Computed values

- L12 Ni<sub>3</sub>Ge, Au<sub>Ni</sub> defect, x_Au = 16.7%: PBEsol+SOC density of states within about 0.4 eV of the Fermi level 0.575 states/eV per atom
- α-titanium, Ru<sub>Ti</sub> defect, on 1 of 36 sublattice sites: hybrid DFT (HSE06) density of states within about 0.4 eV of the Fermi level 0.728 states/eV per atom
- orthorhombic Ta-W-Mn compound Ta<sub>2</sub>WMn (Pmma): BEEF-vdW density of states within about 0.4 eV of the Fermi level 0.584 states/eV per atom
- tetragonal Sc-Ag-Al compound Sc<sub>2</sub>AgAl<sub>2</sub> (P4/mbm): HSEsol density of states within about 0.4 eV of the Fermi level 0.530 states/eV per atom
- Pt6AgIn (P4/mmm): DFT (r2SCAN) density of states within about 0.4 eV of the Fermi level 0.776 states/eV per atom
- trigonal Au-Ag-Cu-Sn compound Au<sub>4</sub>AgCu<sub>2</sub>Sn<sub>5</sub> (P3m1), Pt<sub>Au</sub> defect (site 2 of 4), on 1 of 12 sublattice sites: DFT (PBEsol) density of states within about 0.4 eV of the Fermi level 0.378 states/eV per atom
- Ti2SbTe2 (R-3m), neutral Sb interstitial, 35-atom cell: r2SCAN+D3(BJ)+SOC density of states within about 0.4 eV of the Fermi level 0.703 states/eV per atom
- rhombohedral Pt-Ni-Cu-Al compound Pt<sub>3</sub>NiCuAl<sub>3</sub> (R3): DFT (r2SCAN) density of states within about 0.4 eV of the Fermi level 0.406 states/eV per atom